Calculated properties

At the PBEsol on HSE06 geometries level, tungsten at the hafnium position paired with an oxygen vacancy in monoclinic HfO₂ (P2₁/c) (charge +2, spin 1, on the O site with 3 Hf at a mean 2.08 Å, about C1 symmetry, nucleus: Hf with 7 O at 2.04 to 2.23 Å, 3.37 Å from the atom with the most spin) shows a net spin on the atom (in its Voronoi cell) of 0.012 electrons.

At the r²SCAN+rVV10 level, the band of the O-C stretch of CH3 bonded to O (the 3rd highest in wavenumber of 3 such; one mode per cell) at the reacting site before the step O-Hf(OMe)3* + H2S → O-Hf(OMe)2(SH)* + MeOH (earlier: Hf(OMe)4 monomer binds at O-H and loses OMe as MeOH) on hydroxylated α-cristobalite SiO₂(101) (single silanols, 4.9 OH/nm²) (1.6 nm² cell) shows a mean length of the stretching bonds of 1.424 Å and a Cartesian force constant between the bond's two atoms (along the bond) of 20.4 eV/Å².

At the rev-vdW-DF2 level, the loss of one Br atom from adsorbed HfBr₄ to the Hf/N-terminated HfN(100) surface, leaving HfBr₃* and Br* (remark: this method missed its lab check) shows an activation barrier from the adsorbed reactant of 0.99 eV and an energy of the transition state relative to the gas-phase reactant of -3.50 eV.

According to r²SCAN on r²SCAN+rVV10 geometries, a surface N atom (bonded to 2 H and 3 Ti; donating an H bond to Cl, donating an H bond to N; 0.2 Å above the adsorbate-free surface's top heavy atom) beside intact adsorbed AlMe2Cl on TiN(111), with a full layer of NH in the places of the next N (coverage 1.08 per nm²) (remark: an idealized termination; a bond of the surface opens) has a Bader charge of N (ground state) of -1.50 e and a Bader charge of N (with the core hole, counting its charge) of -1.39 e.

According to HSE06 ΔSCF, an O atom (bonded to 3 Al at 1.79 to 1.92 Å; 2.7 Å from the defect's centre; 5.4 Å into the amorphous Al2O3 from the other interface) at an O vacancy with added F (charge +1; 5.1 Å into the amorphous Al2O3 from the interface) in a stack of amorphous Al2O3 on amorphous In3GaZn2O8 (remark: atoms' shifts narrowly missed their lab check; one small model of the interface) has a core-level O 1s binding-energy shift (relative to the mean line inside the amorphous Al2O3 without the defect) of 0.87 eV.

At the B3LYP-D4/C-PCM with 12 explicit outer waters level, [CdBr(H₂O)₅]⁺(aq) (octahedral, singlet) shows a mean bond length from Cd to Br of 2.695 Å, a mean bond length from Cd to water of 2.383 Å, a number of hydrogen bonds donated to the outer waters of 10 and a number of hydrogen bonds accepted from the outer waters of 7.

According to PBE0-D3(BJ) on r²SCAN+rVV10 geometries, one H2 molecule in vitreous As₂Se₃ (at one cell's bottleneck, centred 2.2 Å from the nearest atom of the undisturbed glass, closest contact H to Se 2.59 Å) (remark: not checked against measurements; a learned potential made the glass; a lower path may be missing) has a barrier to permeation (highest point of the easiest path through the glass, relative to the free gas) of 0.41 eV and a barrier to diffusion (highest point of the easiest path through the glass, relative to the lowest site) of 0.53 eV.

According to r²SCAN+rVV10, the reaction GaCl3(g) → GaCl2* + Cl* (dissociative adsorption; GaCl2 goes to the P atom and Cl to the In atom) at two bonded surface atoms (bare In and bare P) on clean cation-polar (A) InP(111)-2×2 surface (1.80 nm² cell) has a Bader charge of the reacting In atom at the transition state of 1.03 e, a Bader charge of the reacting P atom at the transition state of -0.89 e, a Bader charge of the reacting Ga atom at the transition state of 1.36 e and a Bader charge of the reacting Cl atom at the transition state of -0.64 e.

At the r2SCAN meta-GGA level, an extra Mo atom in amorphous TiSi2O6 (mean over cells' lowest sites) (remark: not checked against measurements; a learned potential made the glass; charge or spin leaves the guest in some cells; an electronic state is unsure) shows a transition level above valence band (+1/0) of 3.13 eV.

According to HSE06 hybrid DFT, Ag on Si's site in 4H-SiC (P63mc) (4H polytype, charge -2, spin 1/2, on the hexagonal site of Si, about C1 symmetry, nucleus: Ag with 4 C at 2.14 to 2.16 Å, part of the defect, 2.15 Å from the atom with the most spin) (remark: transition-metal guests' couplings missed their lab check; the orbital term is left out, and may be large) has an axial ¹⁰⁷Ag hyperfine coupling b (A∥ = a + 2b) of -20.5 MHz.

At the ωB97X-D3(BJ) level, gaseous Ta((CH3)3CNH)((CH3)3CN)(N(CH3)2)2 shows a dipole moment of 1.51 D.

According to r²SCAN+rVV10//rev-vdW-DF2, the reaction Al(N(CH3)2)I2* → Al(N(CH3)2)I* + I* on Al-terminated D023-ZrAl3(110) (remark: this method puts whole depositions too far uphill) has a reaction energy (each species adsorbed separately) of -0.25 eV.

According to G0W0@ωB97X-D3(BJ)//ωB97X-D3(BJ), gaseous TeH(OtBu) (name: (tert-butoxo)hydridotellurium) (remark: not checked against measurements) has a binding energy of occupied level 2 (counted from the highest, with levels of like energy grouped) of 10.1 eV, a binding energy of occupied level 3 (counted from the highest, with levels of like energy grouped) of 11.0 eV, a binding energy of occupied level 4 (counted from the highest, with levels of like energy grouped) of 12.1 eV, a binding energy of occupied level 5 (counted from the highest, with levels of like energy grouped) of 12.7 eV, a binding energy of occupied level 6 (counted from the highest, with levels of like energy grouped) of 13.3 eV and a binding energy of occupied level 7 (counted from the highest, with levels of like energy grouped) of 13.4 eV.

At the r2SCAN meta-GGA level, an O atom (bonded to 2 In and 2 Zn; 3.41 Å from the defect) at an O vacancy holding one H (charge -1; as H on metal; the missing O was bonded to 2 In and 2 Zn; nearest metals In at 1.6 Å, In at 2.0 Å, Zn at 2.1 Å, Zn at 3.2 Å and Zn at 3.5 Å) in amorphous phase of In-Ga-Zn-O with 5:1:3 cation stoichiometry (remark: not checked against measurements; a learned potential made the glass; metals trap two of the electrons, and in HSE06 such forms are almost never as stable as charge +1; without the cell's charged background, about 0.2 eV higher per unit of positive charge; with the core hole its sign may differ) shows an initial-state O 1s binding-energy shift (relative to its element's mean in the defect-free film) of 0.30 eV and an initial-state O 1s binding-energy shift (relative to the same atom without the defect) of -0.12 eV.

According to TASK on r²SCAN+rVV10 geometries, a PbTiO₃(001) slab in the tetragonal P4mm phase between two O-terminated IrO₂(110) contacts held at equal potential (11 cation planes thick, ending in PbO, rutile IrO2 strained to fit the film, single domain) (remark: not checked against measurements; an electrode reconstructed; an interface reacted) has an out-of-plane electric field in the film (negative if it opposes the polarization) of -2.5 MV/cm.

At the HSE06 on r²SCAN geometries level, an In atom (bonded to 6 O; 3.35 Å from the defect) at interstitial H (charge -1; as H on metal; nearest metals In at 1.9 Å, In at 2.0 Å, In at 2.3 Å, Ga at 3.2 Å and In at 3.3 Å) in amorphous In-Ga oxide (In:Ga = 2:1) (remark: such values missed their lab check, which had only other elements; a learned potential made the glass; usually not the lowest form at this charge) shows a quadrupole coupling C_Q of ¹¹⁵In of -228 MHz.

According to HSE06 hybrid DFT, C-doped tetragonal (P42/nmc) Hf₀.₅Zr₀.₅O₂ with C on 1.56% of anion sites and charge-compensating O vacancies on 1.56% of O sites (stress-free, one quasi-random Hf16Zr16CO62 cell) (remark: not checked against measurements; the tetragonal cell is distorted, and is tetragonal only on average; the cell is held, and may deform if free) has a mean optical permittivity of 4.70.

According to HSE06 hybrid DFT, Y/Mo co-substituted Pca2₁ Hf₀.₅Zr₀.₅O₂ (Y on 12.5% of cation sites, Mo on 6.25% of cation sites) (stress-free, one quasi-random Hf13Zr13Y4Mo2O64 cell, single domain, axis 1 the long one and 3 along the polarization as counted from fluorite) (remark: not checked against measurements) has a piezoelectric constant e33 of -1.79 C/m², a piezoelectric constant e31 of -2.82 C/m², a piezoelectric constant e32 of -1.79 C/m², a piezoelectric constant e15 of -0.42 C/m² and a piezoelectric constant e24 of 0.46 C/m².

At the RPBE on rescaled r²SCAN geometries level, a free-standing 0.83 nm diameter [100] nanowire of OsAl (Pm-3m) (12 atoms per repeat, as Al6Os6, 300 K, current along the wire) (remark: not checked against measurements; functionals differ widely on its moments; its moments gain little, and may vanish with more k-points) shows a ballistic conductance (Fermi level shifted by -0.2 eV) of 9.07 G₀, a ballistic conductance (Fermi level shifted by -0.1 eV) of 10.4 G₀, a ballistic conductance (Fermi level shifted by +0.1 eV) of 8.04 G₀ and a ballistic conductance (Fermi level shifted by +0.2 eV) of 7.52 G₀.

According to HSE06 on r²SCAN geometries, an O atom (bonded to 2 In and 1 Zn at 1.88 to 2.09 Å) in amorphous phase of In-Ga-Zn-O with 2:1:3 cation stoichiometry (defect-free, quenched sample 4) (remark: such values missed their lab check; a learned potential made the glass) has a quadrupole coupling C_Q of ¹⁷O of 5.65 MHz.

According to binary-encounter-Bethe (BEB) theory on G0W0 levels//ωB97X-D3(BJ), gaseous CF3CH2CH3 (name: 1,1,1-trifluoropropane) (remark: this method missed its lab check) has a peak total electron-impact ionization cross section of 10.3 Å².

At the HSE06 on r²SCAN geometries level, an extra Ru atom in amorphous La2O3 (charge +4, Fermi level at mid-gap, mean over cells' lowest sites) (remark: not checked against measurements; a learned potential made the glass; the glass settled further in some cells) shows a solution energy (against a free Ru atom) of -4.20 eV.

At the HSE06-D3(BJ)//r²SCAN+rVV10 level, the etch step (*Ge)Ge(OH)3 + H2O(g) + NH3(g) → *GeH + Ge(OH)4(g) + NH3(g) (H2O breaking the last Ge-Ge back bond, with NH3 as the proton's relay; once the site has reacted with 2 H2O) on H-terminated Ge(111) (one H per surface Ge atom) (1.25 nm² cell) (remark: not checked against measurements) shows a co-adsorption energy of both molecules before reaction (negative if bound) of -0.98 eV.

At the r2SCAN meta-GGA level, Ni migration by the interstitial mechanism in IrSi (Pnma) (axes b < a < c) shows a Bader charge of Ni (at the transition state) of -0.27 e, a magnetic moment of Ni (at the transition state) of 0.33 μB, a relaxation volume (at the transition state) of 11.2 Å³, a shortest Ni-Si distance (at the transition state) of 2.11 Å and a shortest Ni-Ir distance (at the transition state) of 2.44 Å.